Computed values

α-cristobalite SiO2(101) with a single-silanol density of 4.9 nm⁻², reaction Ta-O-H* + TiCl4 → Ta-O-TiCl3* + HCl (next cycle's ligand exchange; following O-H* + TaCl5 → O-TaCl4* + HCl and then O-TaCl4* + H2O → O-TaCl3(OH)* + HCl and then O-TaCl3(OH)* + H2O → O-TaCl2(OH)2* + HCl and then O-TaCl2(OH)2* + H2O → O-TaCl(OH)3* + HCl and then O-TaCl(OH)3* + H2O → O-Ta(OH)4* + HCl; the grafted Ta is bonded to one O and one OH of the surface), 1.63 nm² cell by transition-state theory on RPBE//r²SCAN+rVV10 (remark: r2SCAN+rVV10 missed its lab check on barriers) → common logarithm of the reaction rate in s⁻¹ per open site under 1 Torr of reactant gas at 300 °C -4.7, common logarithm of the reaction rate in s⁻¹ per open site under 1 Torr of reactant gas at 400 °C -3.9
(111) surface of germanium with every outermost atom terminated by a single fluorine atom, etch step (*Ge)2GeF2 + H2O(g) → (*Ge)GeF2(OH) + *GeH (H2O breaking the Ge-Ge back bond; once the site has reacted with 1 F2), 1.25 nm² cell by transition-state theory on HSE06-D3(BJ)//r²SCAN+rVV10 with a ωB97M-V cluster correction (remark: r2SCAN+rVV10 missed its lab check on barriers; an adsorbed atom starts beneath the surface) → log10 of the elementary-step rate per free surface site in s⁻¹ from the gas at p = 1 Torr and T = 25 °C -10.8, log10 of the elementary-step rate per free surface site in s⁻¹ from the gas at p = 1 Torr and T = 250 °C -5.2, log10 of the elementary-step rate per free surface site in s⁻¹ from the gas at p = 1 Torr and T = 600 °C -2.1, log10 of the rate constant in s⁻¹ for reaction from the adsorbed state at 25 °C -7.0, log10 of the rate constant in s⁻¹ for reaction from the adsorbed state at 250 °C 1.4, log10 of the rate constant in s⁻¹ for reaction from the adsorbed state at 600 °C 5.9
clean Si(111)-2x2, adatom model, reaction GeH3CH3(g) → GeH2CH3* + H* (dissociative adsorption; GeH2CH3 goes to the Si rest atom and H to the Si adatom) at an adatom and the nearest rest atom (bare Si and bare Si), 1.54 nm² cell by transition-state theory on HSE06-D3(BJ)//r²SCAN+rVV10 (remark: r2SCAN+rVV10 missed its lab check on barriers) → common logarithm of the barrier-crossing frequency per free site, in s⁻¹, from the gas at 1 Torr and 400 °C -0.4, common logarithm of the barrier-crossing frequency per free site, in s⁻¹, from the gas at 1 Torr and 600 °C 0.3, common logarithm of the barrier-crossing frequency per free site, in s⁻¹, from the gas at 1 Torr and 800 °C 0.7, common logarithm of the barrier-crossing frequency per free site, in s⁻¹, from the gas at 1 Torr and 1000 °C 1.0, log10 of the rate constant in s⁻¹ from the adsorbed state at 400 °C 6.4, log10 of the rate constant in s⁻¹ from the adsorbed state at 600 °C 7.6